## monoclinic Sr<sub>2</sub>Pd<sub>3</sub>Zn<sub>2</sub> (No. 12)
DFT (r2SCAN) results
spectral width of the indefinite-permittivity range: 0.00 eV
absorptive part ε<sub>2</sub> of the interband dielectric function averaged from 800 to 2500 nm: 27

## tetragonal La<sub>2</sub>PdPt<sub>4</sub>Sb<sub>3</sub> (No. 115)
DFT (r2SCAN) results
La 5d partial density of states at the Fermi level per eV per La atom: 0.55
La 4f partial density of states at the Fermi level per eV per La atom: 0.098
Pd 4d partial density of states at the Fermi level per eV per Pd atom: 0.29
Pt 5d partial density of states at the Fermi level per eV per Pt atom: 0.33
Sb 5s partial density of states at the Fermi level per eV per Sb atom: 0.031
Sb 5p partial density of states at the Fermi level per eV per Sb atom: 0.36

## ScZr2Ga6 (P6/mmm)
DFT (r2SCAN) results
Sc 3d partial density of states at the Fermi level per eV per Sc atom: 0.71
Zr 4d partial density of states at the Fermi level per eV per Zr atom: 0.69
Ga 4s partial density of states at the Fermi level per eV per Ga atom: 0.013
Ga 4p partial density of states at the Fermi level per eV per Ga atom: 0.14

## orthorhombic Na<sub>2</sub>HgPuO<sub>6</sub> (No. 58)
DFT (r2SCAN) results
magnetisation μ<sub>0M</sub>: 0.16 T
spin polarization at E<sub>F</sub>: -100 %